First-principles data

* amorphous Ga-Zn mixed oxide with a molar Ga-to-Zn ratio of 1:1, O atom (of a hydroxyl; neighbours Ga at 1.98 Å (which has 5 O), Zn at 2.08 Å (5 O), Zn at 2.25 Å (5 O); H at 0.983 Å; 0.98 Å from the defect) at interstitial H (charge +1; as a hydroxyl; nearest metals Zn at 2.5 Å, Ga at 2.5 Å, Zn at 2.5 Å, Zn at 2.6 Å and Ga at 2.8 Å), convolved with a 1 eV broadening function, energies calibrated on the observed peak of ZnO: r2SCAN with a full core hole (remark: not checked against measurements; a learned potential made the glass; includes a lasting rearrangement of the glass) σ_peak (O K-edge absorption, 1st of 2 peaks) 1.22 Mb, O K-edge absorption cross section at the 2nd of 2 peaks 1.01 Mb
* a-In–Ga–Zn–O with cation ratio In:Ga:Zn = 2:1:2, O atom (neighbours Zn at 2.00 Å (which has 4 O), Zn at 2.08 Å (6 O), In at 2.11 Å (5 O), In at 2.16 Å (5 O); 2.46 Å from the defect) at an O vacancy (charge +2; the missing O was bonded to 2 In and 1 Zn; nearest metals In at 2.3 Å, Zn at 2.6 Å, Zn at 2.8 Å, In at 2.9 Å and Zn at 3.2 Å), convolved with a 1 eV broadening function, energies calibrated on the observed peak of ZnO: r2SCAN with half a core hole (remark: not checked against measurements; a learned potential made the glass) σ_peak (O K-edge absorption, 1st of 2 peaks) 1.09 Mb, O K-edge absorption cross section at the 2nd of 2 peaks 0.86 Mb
* amorphous In-Ga oxide (In:Ga = 1:5), O atom (neighbours Ga at 1.87 Å (which has 4 O), Ga at 1.90 Å (4 O), Ga at 2.03 Å (4 O); 2.38 Å from the defect) at an O vacancy (charge 0; the missing O was bonded to 1 In and 2 Ga; nearest metals Ga at 1.4 Å, In at 1.7 Å, Ga at 2.6 Å, Ga at 3.5 Å and Ga at 3.5 Å), 1 eV broadening, energy scale calibrated to ZnO's measured peak: r2SCAN with a full core hole (remark: not checked against measurements; a learned potential made the glass; includes a lasting rearrangement of the glass) σ_peak (O K-edge absorption, 1st of 4 peaks) 0.95 Mb, O K-edge absorption cross section at the 2nd of 4 peaks 0.93 Mb, O K-edge absorption cross section at the 3rd of 4 peaks 0.87 Mb, O K-edge absorption cross section at the 4th of 4 peaks 0.39 Mb
* amorphous In-Ga-Zn oxide (In:Ga:Zn = 2:3:1), O atom (neighbours Ga at 1.81 Å (which has 4 O), In at 2.11 Å (5 O), In at 2.18 Å (5 O)), defect-free, quenched sample 7, 1 eV broadening, energy scale calibrated to ZnO's measured peak: r2SCAN with a full core hole (remark: not checked against measurements; a learned potential made the glass) σ_peak (O K-edge absorption, 1st of 3 peaks) 1.02 Mb, O K-edge absorption cross section at the 2nd of 3 peaks 0.80 Mb, O K-edge absorption cross section at the 3rd of 3 peaks 0.37 Mb
* amorphous Ga-Zn mixed oxide with a molar Ga-to-Zn ratio of 5:1, O atom (neighbours Ga at 1.89 Å (which has 5 O), Ga at 1.92 Å (5 O), Ga at 2.04 Å (5 O)), undefected host, quenched structure no. 7, broadening width 1 eV, energies corrected to reproduce the experimental peak in ZnO: r2SCAN with half a core hole (remark: not checked against measurements; a learned potential made the glass) σ_peak (O K-edge absorption, 1st of 2 peaks) 1.32 Mb, O K-edge absorption cross section at the 2nd of 2 peaks 0.98 Mb
* a-In–Ga–Zn–O with cation ratio In:Ga:Zn = 2:2:1, O atom (of a hydroxyl; neighbours Zn at 1.99 Å (which has 4 O), In at 2.15 Å (6 O); H at 0.986 Å; 0.99 Å from the defect) at interstitial H (charge +1; as a hydroxyl; nearest metals Zn at 2.3 Å, Zn at 2.5 Å, In at 2.7 Å, Ga at 2.9 Å and Ga at 3.0 Å), convolved with a 1 eV broadening function, energies calibrated on the observed peak of ZnO: r2SCAN with a full core hole (remark: not checked against measurements; a learned potential made the glass; includes a lasting rearrangement of the glass) σ_peak (O K-edge absorption, 1st of 2 peaks) 1.01 Mb, O K-edge absorption cross section at the 2nd of 2 peaks 1.45 Mb
* amorphous In-Zn mixed oxide with a molar In-to-Zn ratio of 1:5, O atom (of a hydroxyl; neighbours Zn at 1.94 Å (which has 4 O), Zn at 1.97 Å (4 O), Zn at 2.40 Å (4 O); H at 1.014 Å; 1.01 Å from the defect) at interstitial H (charge +1; as a hydroxyl; nearest metals Zn at 2.3 Å, Zn at 2.4 Å, Zn at 2.5 Å, Zn at 2.6 Å and Zn at 3.1 Å), convolved with a 1 eV broadening function, energies calibrated on the observed peak of ZnO: r2SCAN with a full core hole (remark: not checked against measurements; a learned potential made the glass) σ_peak (O K-edge absorption, 1st of 2 peaks) 0.88 Mb, O K-edge absorption cross section at the 2nd of 2 peaks 1.47 Mb
* amorphous In-Ga-Zn oxide (In:Ga:Zn = 2:1:3), O atom (neighbours Ga at 1.93 Å (which has 4 O), Zn at 1.95 Å (4 O), Zn at 2.07 Å (4 O), In at 2.38 Å (6 O)), defect-free, quenched sample 6, rearranged to a lower form, 1 eV broadening, energy scale calibrated to ZnO's measured peak: r2SCAN with half a core hole (remark: not checked against measurements; a learned potential made the glass) σ_peak (O K-edge absorption, 1st of 4 peaks) 1.44 Mb, O K-edge absorption cross section at the 2nd of 4 peaks 1.07 Mb, O K-edge absorption cross section at the 3rd of 4 peaks 0.42 Mb, O K-edge absorption cross section at the 4th of 4 peaks 0.41 Mb
* amorphous In-Ga mixed oxide with a molar In-to-Ga ratio of 1:2, O atom (neighbours Ga at 1.91 Å (which has 4 O), Ga at 1.95 Å (4 O), In at 2.15 Å (5 O); 1.7 Å from the defect) at an O vacancy (charge +2; the missing O was bonded to 1 In and 2 Ga; nearest metals Ga at 1.8 Å, In at 2.1 Å, Ga at 2.6 Å, Ga at 3.2 Å and In at 3.3 Å), convolved with a 1 eV broadening function, energies calibrated on the observed peak of ZnO: LAK with a full core hole on r2SCAN geometries (remark: not checked against measurements; a learned potential made the glass; includes a lasting rearrangement of the glass) σ_peak (O K-edge absorption, 1st of 3 peaks) 1.30 Mb, O K-edge absorption cross section at the 2nd of 3 peaks 0.81 Mb, O K-edge absorption cross section at the 3rd of 3 peaks 0.46 Mb
* a-In–Ga–Zn–O with cation ratio In:Ga:Zn = 1:4:1, O atom (neighbours Ga at 1.82 Å (which has 4 O), Zn at 2.00 Å (4 O), In at 2.12 Å (6 O)), undefected host, quenched structure no. 6, broadening width 1 eV, energies corrected to reproduce the experimental peak in ZnO: r2SCAN with half a core hole (remark: not checked against measurements; a learned potential made the glass) σ_peak (O K-edge absorption, 1st of 5 peaks) 0.91 Mb, O K-edge absorption cross section at the 2nd of 5 peaks 1.07 Mb, O K-edge absorption cross section at the 3rd of 5 peaks 0.89 Mb, O K-edge absorption cross section at the 4th of 5 peaks 0.47 Mb, O K-edge absorption cross section at the 5th of 5 peaks 0.51 Mb
* InGaZnO4 in a low-density amorphous state at 5.24 g/cm³, O atom (neighbours Ga at 1.86 Å (which has 4 O), Ga at 1.90 Å (4 O), Zn at 2.03 Å (4 O), Zn at 2.27 Å (4 O)), undefected host, quenched structure no. 7, broadening width 1 eV, energies corrected to reproduce the experimental peak in ZnO: LAK with a full core hole on r2SCAN geometries (remark: not checked against measurements; a learned potential made the glass) σ_peak (O K-edge absorption, 1st of 3 peaks) 1.33 Mb, O K-edge absorption cross section at the 2nd of 3 peaks 0.97 Mb, O K-edge absorption cross section at the 3rd of 3 peaks 0.34 Mb
* amorphous In-Zn mixed oxide with a molar In-to-Zn ratio of 1:1, O atom (of a hydroxyl; neighbours Zn at 2.03 Å (which has 4 O), In at 2.22 Å (6 O), In at 2.41 Å (5 O); H at 0.980 Å; 0.98 Å from the defect) at interstitial H (charge +1; as a hydroxyl; nearest metals In at 2.4 Å, Zn at 2.4 Å, In at 2.7 Å, Zn at 2.7 Å and In at 2.7 Å), convolved with a 1 eV broadening function, energies calibrated on the observed peak of ZnO: r2SCAN with half a core hole (remark: not checked against measurements; a learned potential made the glass) σ_peak (O K-edge absorption, 1st of 2 peaks) 0.97 Mb, O K-edge absorption cross section at the 2nd of 2 peaks 1.08 Mb